The (111) facet of RhAl$_3$ [Pm$\bar{3}$m] (17.7 Å film) was studied in DFT (LDA), where its DOS within ~0.2 eV of E$_F$ equals 0.283 states/eV per atom.
Within SevenNet-l3i5 (machine-learned potential), K$_3$NaTeSeO$_6$ [P3] is found to have a formation energy from the elements of -1.5 eV atom⁻¹.
A (0001) film of Pb (about 15 Å thick) was studied in PW91, where its computed VBM–CBM gap equals 0.0 eV.
Within r²SCAN+rVV10, Fe$_3$CoPdNi [Amm2] is found to have a net magnetization of 1.8 μB/atom.
The (100) facet of rutile tungsten dioxide [P4$_2$/mnm] (12.5 Å film) was studied in revPBE (remark: doubtful: it includes the strain energy of another functional's geometry), where its specific surface energy equals 1.4 J/m².
The point defect Vac$_{\mathrm{As}}^{0}$ (site 2 of 5) in Ga$_6$PAs$_5$ [P3m1] (36-atom cell) was studied in DFT-PBEsol, where its average displacement of first-nearest-neighbor atoms away from the defect site equals -0.282 Å and its largest displacement magnitude among host-lattice atoms equals 0.367 Å.
A sheet of Hf2ZrPtS8 was studied in DFT-PBEsol, where its frequency of the highest optical mode at Γ in the computed cell equals 330.9 cm-1.
Within r²SCAN+rVV10, the point defect S$_{\mathrm{i}}^{0}$ in Sr$_4$Se$_3$S [Pm$\bar{3}$m] (32-atom cell, from the pure elements) (remark: doubtful: it includes the strain energy of another functional's geometry) is found to have a defect formation energy of 0.8 eV.